Simulation summary

- GaN(10-10) (clean surface), C atom (in C4H10AlO; bonded to 3 H and C; one of 2 alike) of reacted AlMe2(OiPr) (split into C4H10AlO (on Ga and N) and CH3 (on Ga)), coverage 1.01 × 10¹⁴ cm⁻²: r2SCAN on r2SCAN+rVV10 geometries (remark: other products may be lower) ground-state Bader charge of C 0.05 e, QTAIM charge of C in the presence of the core hole, including the hole's charge -1.11 e, screening electrons gained by the adsorbate with the core hole (Bader count, which overstates charge transfer) 0.15, highest minus lowest initial-state C 1s core-level shift (CLS) among like atoms 0.30 eV
- cristobalite-like germanium diselenide [I-42d], point defect Sr_Ge: DD-RSH-CAM (remark: a further charge may be stable) lowest stable charge state q -2 e
- 3R-MoS2 [R3m], Au on Mo's site: hybrid DFT (HSE06) (remark: spin-orbit coupling matters here, and is left out; less sure for a partly filled d or f shell; a charge may not be stable) (+/0) CTL above the VBM 0.01 eV, (+/0) CTL below the CBM 1.29 eV, (-/2-) CTL above the VBM 1.10 eV, (-/2-) CTL below the CBM 0.20 eV
- gas-phase dissociative ionization e⁻ + MoMeCl5 → MoCl5⁺ + CH3 + 2 e⁻: CCSD(T)//ωB97X-D3(BJ) (remark: not checked against measurements; some of this molecule's thresholds have a large triples correction) thermodynamic threshold energy at 0 K 9.72 eV
- zirconium disilicide (ZrSi₂) [Cmcm], free-standing [001] NW (diameter 0.42 nm), modeled as a periodic ZrSi₂ cell of 3 atoms: PBEsol on rescaled r2SCAN geometries (remark: this method missed its lab check on elements' work functions) electron work function 3.95 eV
- clean Mo(110) surface, S atom (bonded to 2 O, and to Mo of the surface) of intact adsorbed SO2, coverage 0.89 × 10¹⁴ cm⁻²: PBEsol ΔSCF on r2SCAN+rVV10 geometries (remark: not checked against measurements; at best metastable, as a reacted form is lower) XPS chemical shift of S 2p3/2 vs. S bonded to 2 O in SO₂(g) (adsorbate-free surface work function added) -5.58 eV
- oxygen vacancy (V_O) close to the interface between amorphous Y₂O₃ and amorphous SiO₂, layer: amorphous Y₂O₃, distance from interface 1: 1.7 Å, bonded atoms: 4 Y: DFT (r2SCAN) (remark: one site in one model; a metastable level in HSE06; the glass itself may hold the carrier; the same calculation in HSE06 missed its lab check) ε(+1/0) − E_VBM, a-Y₂O₃ 3.28 eV
- Sc+W co-substituted ZrO₂ with the tetragonal P42/nmc structure (cation-site fractions: 12.5% Sc, 6.25% W), zero stress, one Zr₂₆Sc₄W₂O₆₄ special quasirandom structure (SQS): r2SCAN+rVV10 average Bader charge of Sc 2.14 e, average Bader charge of Zr 2.70 e, average Bader charge of W 3.14 e, average Bader charge of O -1.33 e
- ruthenium aluminide (RuAl) [Pm-3m], neutral point defect V_Ru, chemical potentials bounded by the elemental phases or spontaneous vacancy formation, competing compounds not considered: RPBE on r2SCAN geometries (remark: not checked against measurements) E_f (Ru-rich) 1.62 eV, E_f (Al-rich) 0.35 eV
- hydroxylated monoclinic HfO2(001), with 7.6 bridging OH per nm², reaction O-H* + O-SiH(NMe2)2* → (O)2SiH(NMe2)* + HNMe2 (later ligand exchange; following O-H* + SiH(NMe2)3 → O-SiH(NMe2)2* + HNMe2; the grafted Si is bonded to one O of the surface), 1.06 nm² cell: r2SCAN+rVV10 (remark: charges from the smooth valence density) Bader charge on the reacting H atom in the transition state 0.63 e, Bader charge on the reacting Si atom in the transition state 2.99 e, Bader charge on the reacting N atom in the transition state -1.52 e
- interstitial O in amorphous In-Ga-Zn oxide (In:Ga:Zn = 1:3:6), mean over sites: hybrid DFT (HSE06) (remark: a learned potential made the glass; not checked against measurements; it may sooner change its charge at most sites; a lower hop is often missed) lowest single-hop barrier (charge 0, the O-O bond passes to another pair of O) 1.44 eV
- reaction Ni(EtCp)* → Ni* + (EtCp)* on Ni/Si-terminated NiSi(010) (axes b < a < c): RPBE//rev-vdW-DF2 activation energy from the adsorbed reactant 0.81 eV